{"formula": "AuBa₂Li₆", "sg": "Cmcm", "xc": "r2SCAN+rVV10", "remark": "the magnetic order is undecided", "net moment [μB/atom]": 0.02}
{"formula": "ThBe₂Te₂Se₂", "sg": "Cccm", "xc": "r2SCAN", "calculated band gap [eV]": 0.95}
{"formula": "Re8RuAl2Si3", "sg": "P4/mmm", "xc": "r2SCAN", "energy of formation [eV/atom]": -0.32}
{"formula": "GaIr₅Sc₂Si₂", "sg": "P4/mbm", "xc": "r2SCAN", "highest vibration at Γ, without the longitudinal shift [cm⁻¹]": 474, "lowest optical vibration [cm⁻¹]": 79, "frequency of Sc in step with its own copies [cm⁻¹]": 212}